Simulation summary

r2SCAN+U run on lanthanum nickel platinum oxide La₂NiPtO₆ (space group C2/m) finished: pressure derivative of the band gap = 13.1 meV/GPa, calculated hydrostatic deformation potential of the gap (dE_g/dlnV) = -2.20 eV, calculated direct-gap volume deformation potential aV = -3.46 eV, slope of ln(magnetic moment) vs. ln(volume) = 0.09, bulk modulus = 168 GPa
r2SCAN+U run on magnesium molybdenum oxide Mg₂MoO₄ (space group P4₁22) finished: pressure derivative of the band gap = -7.6 meV/GPa, calculated hydrostatic deformation potential of the gap (dE_g/dlnV) = 1.15 eV, calculated direct-gap volume deformation potential aV = 1.14 eV, slope of ln(magnetic moment) vs. ln(volume) = 0.31, bulk modulus = 151 GPa
r2SCAN run on NaTm(SO₄)₂ (space group P2₁/m) (remark: 4f levels left out) finished: pressure derivative of the band gap = -32.0 meV/GPa, calculated hydrostatic deformation potential of the gap (dE_g/dlnV) = 1.16 eV, bulk modulus = 36.4 GPa
r2SCAN+rVV10 run on silver scandium aluminum telluride Ag₂ScAlTe₄ (space group I4̄) finished: pressure derivative of the band gap = -1.2 meV/GPa, calculated hydrostatic deformation potential of the gap (dE_g/dlnV) = 0.06 eV, calculated direct-gap volume deformation potential aV = -0.67 eV, bulk modulus = 46.9 GPa
r2SCAN run on copper sulfide Cu₂S (space group R3̄m) finished: pressure derivative of the band gap = -230 meV/GPa, calculated hydrostatic deformation potential of the gap (dE_g/dlnV) = 4.12 eV, calculated direct-gap volume deformation potential aV = 3.67 eV, bulk modulus = 17.9 GPa
r2SCAN+rVV10 run on C₃H₁₂NNaO₈P₂ (space group P1̄) finished: pressure derivative of the band gap = 116 meV/GPa, calculated hydrostatic deformation potential of the gap (dE_g/dlnV) = -3.51 eV, calculated direct-gap volume deformation potential aV = -3.57 eV, bulk modulus = 30.2 GPa
r2SCAN run on YTiBO₅ (space group C2/c) finished: pressure derivative of the band gap = 16.2 meV/GPa, calculated hydrostatic deformation potential of the gap (dE_g/dlnV) = -2.94 eV, calculated direct-gap volume deformation potential aV = -2.30 eV, bulk modulus = 181 GPa
r2SCAN run on Rb2HPO4·2H2O (space group P21/c) finished: pressure derivative of the band gap = 196 meV/GPa, calculated hydrostatic deformation potential of the gap (dE_g/dlnV) = -5.44 eV, calculated direct-gap volume deformation potential aV = -5.72 eV, bulk modulus = 27.7 GPa